Task: estimate the r²SCAN result for TaNi₃Pd₂ (space group Cmmm).
Answer: permittivity at 633 nm (ε1) -4.2 and permittivity at 633 nm (ε2) 30

Task: estimate the r²SCAN result for LaCu₂In₂ (space group I4/mmm).
Answer: permittivity at 633 nm (ε1) -4.8 and permittivity at 633 nm (ε2) 15

Q: What does r²SCAN give for HfTaC (space group Pnma)?
A: The permittivity at 633 nm (ε1) is 5.5 and the permittivity at 633 nm (ε2) is 18.

Q: What does r²SCAN give for Y₄GePS₂ (space group P2/m)?
A: The permittivity at 633 nm (ε1) is 5.0 and the permittivity at 633 nm (ε2) is 7.7.